1. Ca6PoSe5 (No. 12): r2SCAN + spin-orbit coupling spin splitting of the valence band 0.00 meV, linear spin-splitting coefficient for holes 0.00 eV Å, spin splitting of the conduction band 0.00 meV, CB spin-splitting coefficient α 0.00 eV Å
2. AgAsBr4 (C2/c): r2SCAN + spin-orbit coupling spin splitting of the valence band 0.00 meV, linear spin-splitting coefficient for holes 0.00 eV Å, spin splitting of the conduction band 0.00 meV, CB spin-splitting coefficient α 0.00 eV Å